First-principles data

| Compound | Space group | Functional | Result |
|---|---|---|---|
| La2S6O21 | P-1 | r2SCAN | number of 2p electrons per oxygen atom in filled states 4.8; occupied O 2p band center relative to the valence band maximum -2.93 eV |
| SrAu4In2Al | R-3m | r2SCAN | number of 3p electrons per aluminum atom in filled states 2.3; centre of gravity of the occupied Al 3p states with respect to the Fermi energy -4.63 eV |
| Ca2InBiAs | P2_1/m | r²SCAN+rVV10 | number of 5s electrons per indium atom in filled states 1.3; centre of gravity of the occupied In 5s states with respect to the Fermi energy -5.92 eV; number of 5p electrons per indium atom in filled states 2.1; number of 6s electrons per bismuth atom in filled states 1.8; centre of gravity of the occupied Bi 6s states with respect to the Fermi energy -10.96 eV; number of 6p electrons per bismuth atom in filled states 3.9 |
| Mg3Rh2AuIn3 | P-62m | r2SCAN | number of 5p electrons per indium atom in filled states 2.6; centre of gravity of the occupied In 5p states with respect to the Fermi energy -3.21 eV |
| ZnAl14Si | Amm2 | r2SCAN | number of 3d electrons per zinc atom in filled states 9.9; centre of gravity of the occupied Zn 3d states with respect to the Fermi energy -7.97 eV; number of 3p electrons per aluminum atom in filled states 2.1; centre of gravity of the occupied Al 3p states with respect to the Fermi energy -4.66 eV; number of 3p electrons per silicon atom in filled states 2.8; centre of gravity of the occupied Si 3p states with respect to the Fermi energy -4.27 eV |
| C13H13BrN2O5 | P2_1 | r²SCAN+rVV10 | number of 2p electrons per carbon atom in filled states 2.6; occupied C 2p band center relative to the valence band maximum -5.36 eV; number of 1s electrons per hydrogen atom in filled states 0.6; occupied H 1s band center relative to the valence band maximum -6.01 eV; number of 2p electrons per oxygen atom in filled states 4.3; occupied O 2p band center relative to the valence band maximum -4.45 eV |
| ErCd | Pm-3m | r2SCAN | number of 5d electrons per erbium atom in filled states 2.4; centre of gravity of the occupied Er 5d states with respect to the Fermi energy -1.76 eV; number of 4d electrons per cadmium atom in filled states 9.9; centre of gravity of the occupied Cd 4d states with respect to the Fermi energy -9.01 eV |
| C13H18N2O4 | P-1 | r²SCAN+rVV10 | number of 2p electrons per nitrogen atom in filled states 3.9; occupied N 2p band center relative to the valence band maximum -5.80 eV |
| La2Mo2N5 | P4/mmm | r2SCAN | number of 5d electrons per lanthanum atom in filled states 1.4; centre of gravity of the occupied La 5d states with respect to the Fermi energy -3.72 eV; number of 4f electrons per lanthanum atom in filled states 0.3; centre of gravity of the occupied La 4f states with respect to the Fermi energy -2.43 eV; number of 4d electrons per molybdenum atom in filled states 4.0; centre of gravity of the occupied Mo 4d states with respect to the Fermi energy -4.30 eV |
| CaIn2CrF6 | Pmmn | r²SCAN+U | number of 5s electrons per indium atom in filled states 1.8; occupied In 5s band center relative to the valence band maximum -2.82 eV; number of 5p electrons per indium atom in filled states 0.5; occupied In 5p band center relative to the valence band maximum -4.72 eV; number of 3d electrons per chromium atom in filled states 4.3; occupied Cr 3d band center relative to the valence band maximum -1.40 eV |
| Sr2Mg12Sn7 | P-3 | r2SCAN | number of 5s electrons per tin atom in filled states 1.7; centre of gravity of the occupied Sn 5s states with respect to the Fermi energy -7.70 eV; number of 5p electrons per tin atom in filled states 4.5; centre of gravity of the occupied Sn 5p states with respect to the Fermi energy -2.38 eV |
| Mn2Bi3 | R-3c | r2SCAN | number of 3d electrons per manganese atom in filled states 5.5; centre of gravity of the occupied Mn 3d states with respect to the Fermi energy -3.21 eV; number of 6s electrons per bismuth atom in filled states 1.9; centre of gravity of the occupied Bi 6s states with respect to the Fermi energy -10.96 eV; number of 6p electrons per bismuth atom in filled states 3.5; centre of gravity of the occupied Bi 6p states with respect to the Fermi energy -2.59 eV |
| C10H8Cl4N2Re | Pc | r²SCAN+rVV10 | number of 2p electrons per carbon atom in filled states 2.6; occupied C 2p band center relative to the valence band maximum -5.28 eV; number of 3p electrons per chlorine atom in filled states 5.4; occupied Cl 3p band center relative to the valence band maximum -2.53 eV |
| VNiGa | P-62m | r2SCAN | number of 4p electrons per gallium atom in filled states 2.6; centre of gravity of the occupied Ga 4p states with respect to the Fermi energy -3.82 eV |
| Na5HgF8 | I-4 | r2SCAN | number of 5d electrons per mercury atom in filled states 9.6; occupied Hg 5d band center relative to the valence band maximum -4.69 eV; number of 2p electrons per fluorine atom in filled states 5.7; occupied F 2p band center relative to the valence band maximum -1.32 eV |
| Ru2Zn3Sn2 | Pnma | r2SCAN | number of 4d electrons per ruthenium atom in filled states 7.8; centre of gravity of the occupied Ru 4d states with respect to the Fermi energy -2.16 eV; number of 3d electrons per zinc atom in filled states 10; centre of gravity of the occupied Zn 3d states with respect to the Fermi energy -7.46 eV; number of 5s electrons per tin atom in filled states 1.5; centre of gravity of the occupied Sn 5s states with respect to the Fermi energy -7.74 eV |
| Fr2Cu2VTe4 | C222 | r²SCAN+rVV10 | number of 3d electrons per copper atom in filled states 9.8; centre of gravity of the occupied Cu 3d states with respect to the Fermi energy -2.59 eV; number of 3d electrons per vanadium atom in filled states 3.8; centre of gravity of the occupied V 3d states with respect to the Fermi energy -1.90 eV; number of 5s electrons per tellurium atom in filled states 1.8; centre of gravity of the occupied Te 5s states with respect to the Fermi energy -11.40 eV |
| Nb21S8 | I4/m | r2SCAN | number of 4d electrons per niobium atom in filled states 4.3; centre of gravity of the occupied Nb 4d states with respect to the Fermi energy -2.42 eV; number of 3p electrons per sulfur atom in filled states 4.3; centre of gravity of the occupied S 3p states with respect to the Fermi energy -6.58 eV |
| Y5Rh4In | P4/mmm | r2SCAN | number of 5p electrons per indium atom in filled states 2.3; centre of gravity of the occupied In 5p states with respect to the Fermi energy -2.12 eV |
| Cs4AgSb2Cl12 | R-3m | r²SCAN+rVV10 | number of 5p electrons per antimony atom in filled states 2.0; number of 3p electrons per chlorine atom in filled states 5.5; centre of gravity of the occupied Cl 3p states with respect to the Fermi energy -3.07 eV |
| CsCuF4 | I4/mcm | r2SCAN | number of 5p electrons per cesium atom in filled states 6.0; occupied Cs 5p band center relative to the valence band maximum -4.29 eV; number of 3d electrons per copper atom in filled states 8.8; occupied Cu 3d band center relative to the valence band maximum -2.06 eV; number of 2p electrons per fluorine atom in filled states 5.6; occupied F 2p band center relative to the valence band maximum -1.84 eV |
| Ba2GaSn6 | Fm-3m | r2SCAN | number of 5s electrons per tin atom in filled states 1.6; centre of gravity of the occupied Sn 5s states with respect to the Fermi energy -6.94 eV; number of 5p electrons per tin atom in filled states 2.7; centre of gravity of the occupied Sn 5p states with respect to the Fermi energy -2.64 eV |
| NaIn2F7 | Cmmm | r2SCAN | number of 5s electrons per indium atom in filled states 0.4; occupied In 5s band center relative to the valence band maximum -4.49 eV; number of 5p electrons per indium atom in filled states 0.5; occupied In 5p band center relative to the valence band maximum -2.72 eV; number of 2p electrons per fluorine atom in filled states 5.7; occupied F 2p band center relative to the valence band maximum -1.59 eV |
| LaCu2AlS4 | I222 | r2SCAN | number of 3p electrons per sulfur atom in filled states 4.8; occupied S 3p band center relative to the valence band maximum -4.63 eV |